Computed values

DFT-PBE run on KLaIrO4 (I4mm) (remark: doubtful) finished: D(E) averaged from about 0.4 eV below to about 0.4 eV above EF = 0.458 states/eV per atom
DFT (LDA) run on A15 Mo3Si (Pm-3n), neutral Si vacancy, 32-atom cell finished: D(E) averaged from about 0.4 eV below to about 0.4 eV above EF = 0.492 states/eV per atom
r2SCAN+rVV10 run on SnGe₂Sb₂Te₆ (Cm), Bi incorporated on the Ge sublattice (site 1 of 2), 1 in 6 (remark: doubtful) finished: D(E) averaged from about 0.4 eV below to about 0.4 eV above EF = 0.229 states/eV per atom
DFT-PBEsol run on niobium digermanide (P3₂12), neutral Nb antisite on the Ge site, 27-atom cell finished: D(E) averaged from about 0.4 eV below to about 0.4 eV above EF = 0.390 states/eV per atom
DFT-PBE run on Si₃C (P4̄m2), neutral C monovacancy, 32-atom cell finished: D(E) averaged from about 0.4 eV below to about 0.4 eV above EF = 0.237 states/eV per atom
DFT-PBEsol run on CoCuSi2 (Pmc21), Al substituting for Co, 1 in 8 finished: D(E) averaged from about 0.4 eV below to about 0.4 eV above EF = 0.369 states/eV per atom
WC run on Hf₂CN (P4/mmm) finished: D(E) averaged from about 0.4 eV below to about 0.4 eV above EF = 0.227 states/eV per atom
DFT-r2SCAN run on Ti₄C₃N (R3̄m), neutral C monovacancy (site 1 of 2), 32-atom cell finished: D(E) averaged from about 0.4 eV below to about 0.4 eV above EF = 0.254 states/eV per atom
DFT-PBEsol run on SrCu2As2 (P-3m1), S substituting for As, 25% S finished: D(E) averaged from about 0.4 eV below to about 0.4 eV above EF = 0.510 states/eV per atom
PBE+D3(BJ) run on ZrSSe (P6̄m2), neutral S monovacancy, 24-atom cell finished: D(E) averaged from about 0.4 eV below to about 0.4 eV above EF = 0.278 states/eV per atom
LDA+SOC run on NbMoW2Se8 (Pmm2) finished: D(E) averaged from about 0.4 eV below to about 0.4 eV above EF = 0.344 states/eV per atom
DFT-r2SCAN run on hafnium zirconium carbide Hf₄ZrC₅ (C2/m), neutral C monovacancy (next to 6 Hf), 30-atom cell finished: D(E) averaged from about 0.4 eV below to about 0.4 eV above EF = 0.149 states/eV per atom
DFT (LDA) run on WMoO2S2 (P-6m2), Sb substituting for Mo, under -1% of biaxial strain in the (0001) plane (on the ordered crystal's own axes), 1 in 4 finished: D(E) averaged from about 0.4 eV below to about 0.4 eV above EF = 0.303 states/eV per atom
DFT-r2SCAN run on ZrTiW12 (Cmmm) finished: D(E) averaged from about 0.4 eV below to about 0.4 eV above EF = 0.542 states/eV per atom, mixing enthalpy with respect to Fmmm TiW₆ and Fmmm ZrW₆ = 2.339 meV atom⁻¹
DFT-PBEsol run on Cu3Au-type InPt₃, Ag incorporated on the In sublattice, 1 in 8 finished: D(E) averaged from about 0.4 eV below to about 0.4 eV above EF = 0.724 states/eV per atom
AM05 run on CuAl2-type NiTa₂ finished: D(E) averaged from about 0.4 eV below to about 0.4 eV above EF = 0.920 states/eV per atom
DFT-PBEsol run on WMo3N4 (P-6m2), neutral Mo vacancy (site 1 of 2), 32-atom cell finished: D(E) averaged from about 0.4 eV below to about 0.4 eV above EF = 0.381 states/eV per atom
RPBE run on Mo5B2Si (I4/mcm), Cr substituting for Mo (4-fold site), 10% Cr finished: D(E) averaged from about 0.4 eV below to about 0.4 eV above EF = 0.661 states/eV per atom
r2SCAN+D3(BJ)-ATM run on FeB-type HfSi (Pnma), Nb substituting for Hf, 1 in 16 finished: D(E) averaged from about 0.4 eV below to about 0.4 eV above EF = 0.267 states/eV per atom
revTPSS run on tantalum niobium carbide Ta₃Nb₂C₅ (C2/m), neutral Ta antisite on the Nb site, 30-atom cell finished: D(E) averaged from about 0.4 eV below to about 0.4 eV above EF = 0.324 states/eV per atom
DFT-PBEsol run on SnSi (I-4m2) finished: D(E) averaged from about 0.4 eV below to about 0.4 eV above EF = 0.142 states/eV per atom
DFT-PBE run on Zr3CN (R3c), neutral N vacancy, 30-atom cell finished: D(E) averaged from about 0.4 eV below to about 0.4 eV above EF = 0.632 states/eV per atom
DFT-PBEsol run on TiCoGe (P-62m) finished: D(E) averaged from about 0.4 eV below to about 0.4 eV above EF = 0.774 states/eV per atom, spin polarization near the Fermi level = 2.85 %, maximum atom-resolved spin moment = 0.129 Bohr magnetons
WC run on intermetallic Ti₄Nb₃Al₉ (P4/mmm), Zr incorporated on the Ti sublattice (site 3 of 3), 1 in 8 finished: D(E) averaged from about 0.4 eV below to about 0.4 eV above EF = 0.637 states/eV per atom